## orthorhombic VMo [Cmmm]
N12-SX results
electronic DOS in a window of about ±0.2 eV centered on the Fermi energy: 0.670 states/eV per atom
mean magnitude of the group velocity on the Fermi surface: 6.809 10⁵ m/s

## Zr2TaCN [C2], on the lattice of Zr2VCN
DFT-HSE06 results
electronic DOS in a window of about ±0.2 eV centered on the Fermi energy: 0.239 states/eV per atom

## C15 NbCo2 [Fd-3m], +3% biaxial strain in the (001) plane
BLYP results
electronic DOS in a window of about ±0.2 eV centered on the Fermi energy: 1.834 states/eV per atom
energy difference ΔE with respect to the unstrained lattice: 20.91 meV per atom
average in-plane stress (σ$_{xx}$ + σ$_{yy}$)/2 (tensile > 0): 8.157 GPa

## tetragonal MnFePt$_2$ [I$\bar{4}$m2]
DFT-HSE06 results
electronic DOS in a window of about ±0.2 eV centered on the Fermi energy: 0.322 states/eV per atom
spin polarization ratio near the Fermi energy: 19.83 %
max. atomic spin moment m$_s$: 4.381 μB

## NiIn2 [Fm-3m], +2% biaxial strain in the (001) plane
LDA (VWN) results
electronic DOS in a window of about ±0.2 eV centered on the Fermi energy: 0.459 states/eV per atom
mean magnitude of the group velocity on the Fermi surface: 9.376 10⁵ m/s

## trigonal Mn$_6$N [P$\bar{3}$1m]
PBEsol+SOC results
electronic DOS in a window of about ±0.2 eV centered on the Fermi energy: 1.084 states/eV per atom

## monoclinic AlB$_3$N$_3$As [Pm]
DFT-HSE06 results
electronic DOS in a window of about ±0.2 eV centered on the Fermi energy: 0.104 states/eV per atom

## tetragonal Ti$_3$RuAg$_4$ [P4/mmm], on the lattice of Ti3RuPd4
DFT-r2SCAN results
electronic DOS in a window of about ±0.2 eV centered on the Fermi energy: 0.608 states/eV per atom
max. atomic spin moment m$_s$: 0.706 μB